With r²SCAN+rVV10, we obtain for the band of the scissor of NH2 bonded to Si (3 modes per cell) at the reacting site before the step N-H* + SiMe3(NMe2) → N-SiMe3* + HNMe2 on Si(100)-(2×1) surface made up of H–Si–Si–NH₂ dimers with all NH₂ groups on one side of the row (1.2 nm² supercell) a harmonic wavenumber (intensity-weighted mean) of 1567 cm-1 and a harmonic wavenumber with D in place of H of 1161 cm-1.
With rev-vdW-DF2, we obtain for the band of the Hf-Cl stretch of Cl bonded to Hf (one mode per cell) at the reacting site before the step (O)2HfCl2* + H2O → (O)2HfCl(OH)* + HCl (earlier: HfCl4 binds at O-H and loses Cl as HCl, then the grafted group loses Cl as HCl to another O-H) on hydroxylated m-HfO₂(1̄11) (2.3 terminal OH and 2.3 μ-OH per nm²) (1.3 nm² supercell) (remark: such values missed their lab check in r2SCAN+rVV10) a harmonic wavenumber of 363 cm-1.
With r2SCAN, we obtain for a carbon–hydrogen defect pair (C_{O}–Hᵢ) in alpha-quartz silicon dioxide in No. 154 (charge +1, C1 symmetry, local vibrational mode: the only one, mainly a stretch of C-H) a harmonic wavenumber of 3116 cm-1, a harmonic wavenumber (D in place of the defect's H) of 2287 cm-1 and a harmonic wavenumber (¹³C in place of ¹²C at the defect's C) of 3107 cm-1.
Calculations on a silicon–vacancy defect pair (Si_{Ga}–V_{Ga}) in IGZO (InGaZnO₄) in No. 10 (Ga and Zn ordered in rows, charge -2, C1 symmetry, local vibrational mode: the 2nd highest of 4) with r2SCAN (remark: its lab check passed, but had no case like this) yield a harmonic wavenumber of 857 cm-1, a harmonic wavenumber (³⁰Si in place of ²⁸Si at the defect's Si) of 847 cm-1 and a harmonic wavenumber (¹⁸O in place of ¹⁶O at an O 1.65 Å from the defect's Si) of 840 cm-1.
With ωB97X-D3(BJ), we obtain for gaseous Mo(OH) (name: hydroxomolybdenum) a harmonic wavenumber (mode 1 of 3 in ascending order) of 639 cm-1, a harmonic wavenumber (mode 2 of 3 in ascending order) of 653 cm-1 and a harmonic wavenumber (mode 3 of 3 in ascending order) of 3883 cm-1.
With r²SCAN+rVV10, we obtain for the band of the Si-N stretch of NH2 bonded to Si (mixed with the motion of the slab's own bonds; 2 modes per cell) at the reacting site before the step N-H* + Hf(MeCp)2Me(OMe) → N-Hf(MeCp)2(OMe)* + CH4 on β-Si₃N₄(0001) with 6.0 NH₂/nm² and 6.0 NH/nm² (1.5 nm² supercell) (remark: such values missed their lab check in r2SCAN+rVV10) a harmonic wavenumber (intensity-weighted mean) of 836 cm-1 and a harmonic wavenumber with D in place of H of 794 cm-1.
Calculations on C on Al's site next to C on O's site in alpha-Al2O3 in R-3c (charge +3, C1 symmetry, local vibrational mode: the 3rd highest of 4, shared by the defect's C and C) with PBEsol at r²SCAN's lattice (remark: its lab check passed, but had no case like this; the structure may be metastable in r2SCAN) yield a harmonic wavenumber of 987 cm-1.
Calculations on an aluminum–fluorine defect pair (Al_{Si}–Fᵢ) in 4H-silicon carbide (4H polytype, charge 0, Cs symmetry, local vibrational mode: the 3rd highest of 4, mostly of atoms other than the defect's F and Al, in a phonon gap) with HSE06 at r²SCAN's lattice (remark: its lab check passed, but had no case like this) yield a harmonic wavenumber of 711 cm-1.
With PBEsol, we obtain for the band of the rock of CH3 bonded to N (the 3rd highest in wavenumber of 3 such; 2 modes per cell) at the reacting site before the step NMe2* + H* → HNMe2 (earlier: HNMe2 dissociates at a bond to H) on bare Ru(0001) (1.0 nm² cell) (remark: such values missed their lab check in r2SCAN+rVV10) a harmonic wavenumber (intensity-weighted mean) of 1013 cm-1.
With PBEsol, we obtain for the band of the Ge-Si stretch of Si bonded to three C and Ge (mixed with the motion of the slab's own bonds; one mode per cell) at the reacting site after the step Ge-H* + SiMe3(NMe2) → Ge-SiMe3* + HNMe2 on H–Ge(100)(2×1) with one Ge–H bond per dimer atom (1.3 nm² supercell) (remark: the product may have lower forms) a harmonic wavenumber of 328 cm-1.
With rev-vdW-DF2, we obtain for the band of the N-H stretch of weakly hydrogen-bonded NH bonded to three Al (6 modes per cell) on AlN(10-10), with one OH on each top Al and one H on each top N (0.9 nm² cell) a harmonic wavenumber (intensity-weighted mean) of 3220 cm-1.
With RPBE at r²SCAN's lattice, we obtain for a silicon–hydrogen defect pair (Si_{Ga}–Hᵢ) in zinc blende gallium(III) arsenide in No. 216 (charge 0, C3v symmetry, local vibrational mode: the 2nd highest of 3, a bend or wag of H across its bond to Si, 2-fold degenerate) a harmonic wavenumber (64-site cell, one k-point) of 862 cm-1.
Calculations on the band of the antisymmetric deformation of SiH3 bonded to Si (2 modes per cell) at the reacting site after the step SiH4(g) → SiH3* + H* (at the two atoms of one dimer (bare Si and bare Si)) on clean Si0.25Ge0.75(001)-2×1 (2.5 nm² cell) with r²SCAN+rVV10 (remark: the product may have lower forms) yield a harmonic wavenumber (intensity-weighted mean) of 934 cm-1 and a harmonic wavenumber with D in place of H of 669 cm-1.
With RPBE, we obtain for O on S's site next to interstitial H in 2H-MoS2 in P63/mmc (2H polytype, at the measured lattice, charge +1, C3v symmetry, local vibrational mode: the 2nd highest of 3, a bend or wag of H across its bond to O, 2-fold degenerate) a harmonic wavenumber of 756 cm-1.
Calculations on a carbon dopant on an oxygen site in periclase (magnesia) (charge -2, Oh symmetry, local vibrational mode: the only one, 3-fold degenerate) with RPBE at r²SCAN's lattice (remark: its lab check passed, but had no case like this) yield a harmonic wavenumber of 782 cm-1.
With r²SCAN+rVV10, we obtain for the band of the rock of GeH3 bonded to Si (mixed with the motion of the slab's own bonds; 2 modes per cell) at the reacting site after the step GeH4(g) → GeH3* + H* (at the two atoms of one dimer (bare Si and bare Si)) on clean Si0.75Ge0.25(001)-2×1 (2.4 nm² cell) (remark: the product may have lower forms) a harmonic wavenumber (intensity-weighted mean) of 469 cm-1 and a harmonic wavenumber with D in place of H of 386 cm-1.
Calculations on gaseous CFClI (name: chlorofluoroiodomethyl radical) with ωB97X-D3(BJ) yield a harmonic wavenumber (mode 1 of 6 in ascending order) of 202 cm-1, a harmonic wavenumber (mode 2 of 6 in ascending order) of 295 cm-1, a harmonic wavenumber (mode 3 of 6 in ascending order) of 402 cm-1, a harmonic wavenumber (mode 4 of 6 in ascending order) of 504 cm-1, a harmonic wavenumber (mode 5 of 6 in ascending order) of 904 cm-1 and a harmonic wavenumber (mode 6 of 6 in ascending order) of 1182 cm-1.
Calculations on Al on Si's site next to interstitial H in Si2N2O in Cmc21 (charge 0, C1 symmetry, local vibrational mode: the highest of 2, mainly a stretch of N-H) with HSE06 at r²SCAN's lattice yield a harmonic wavenumber of 3356 cm-1.
With PBEsol, we obtain for the band of the antisymmetric deformation of CH3 bonded to Si (6 modes per cell) at the reacting site after the step O-H* + SiMe3(NMe2) → O-SiMe3* + HNMe2 on hydroxylated m-ZrO₂(1̄11) with 4.5 bridging OH/nm² (1.3 nm² supercell) (remark: such values missed their lab check in r2SCAN+rVV10; the product may have lower forms) a harmonic wavenumber (intensity-weighted mean) of 1381 cm-1.
Calculations on a sulfur–nitrogen defect pair (S_{N}–Nᵢ) in wurtzite gallium(III) nitride (charge 0, Cs symmetry, local vibrational mode: the highest of 4, shared by the defect's N and S) with HSE06 at r²SCAN's lattice yield a harmonic wavenumber of 966 cm-1.
Calculations on the band of the In-O stretch of OH bonded to Hf and In (mixed with the skeletal bend at Hf bonded to three Cl and two O; skeletal bend at OH bonded to three In; one mode per cell) at the reacting site after the step O-H* + HfCl4 → O-HfCl3* + HCl on hydroxylated bixbyite In2O3(111), with 3.4 bridging OH per nm² (1.8 nm² cell) with r²SCAN+rVV10 (remark: such values missed their lab check in r2SCAN+rVV10; the product may have lower forms; less sure, as it couples to atoms that were held) yield a harmonic wavenumber of 393 cm-1 and a harmonic wavenumber with D in place of H of 384 cm-1.
With PBEsol, we obtain for the band of the C-C stretch of CH3 bonded to C (mixed with the rock of CH3 bonded to C; skeletal bend at S bonded to C and three Mo; one mode per cell) at the reacting site after the step EtSH → SEt* + H* (EtSH dissociates at a bond to H) on bare (110)-oriented Mo (1.1 nm² supercell) (remark: such values missed their lab check in r2SCAN+rVV10; the product may have lower forms) a harmonic wavenumber of 1043 cm-1.